{"formula": "monoclinic ZrWMoS₆", "sg": "Cm", "case": "two-dimensional (2D) nanosheet, layer count 2", "xc": "HSE06+D3", "ionization energy [eV]": 6.50}
{"formula": "hexagonal AuRhO₂", "sg": "P6₃/mmc", "case": "(101̄0)-oriented surface, t_film = 8.0 Å", "xc": "r2SCAN", "ionization energy [eV]": 4.97}
{"formula": "orthorhombic Na₂AgCl₃", "sg": "Immm", "case": "(010)-oriented surface, t_film = 11.1 Å", "xc": "r2SCAN", "ionization energy [eV]": 5.83}
{"formula": "BaCaPb", "sg": "P4/nmm", "case": "(101) surface, 4.4 Å film", "xc": "HSE06", "ionization energy [eV]": 2.54}
{"formula": "BaPdO3", "sg": "P63mc", "case": "(10-10) surface, 14.7 Å film", "xc": "HISS", "ionization energy [eV]": 5.70}
{"formula": "RbTiSe2", "case": "(001) film, about 8 Å thick (on the ordered crystal's own axes)", "xc": "HISS", "ionization energy [eV]": 5.57}
{"formula": "orthorhombic Mg₂Cd₃S₅", "sg": "Imm2", "case": "(100)-oriented surface, t_film = 8.1 Å", "xc": "HSE06", "ionization energy [eV]": 6.85}
{"formula": "trigonal Ca₂Au₂PSb", "sg": "P3m1", "case": "(112̄0)-oriented surface, t_film = 8.9 Å", "xc": "PBEsol", "ionization energy [eV]": 3.97}
{"formula": "YI₃", "case": "lanthanum replacing yttrium in a sheet, site fraction 1/8", "xc": "HSEsol", "ionization energy [eV]": 7.35}
{"formula": "orthorhombic Pb₄SnSe₂Te₃", "sg": "Imm2", "case": "(100)-oriented surface, t_film = 8.9 Å", "xc": "SOGGA", "ionization energy [eV]": 4.59}
{"formula": "tetragonal YNbO₄", "case": "(001)-oriented surface, t_film = 5.4 Å", "xc": "HSE12", "ionization energy [eV]": 8.67}
{"formula": "KScS2", "sg": "R-3m", "case": "(11-20) surface, 5.7 Å film", "xc": "r2SCAN", "ionization energy [eV]": 4.56}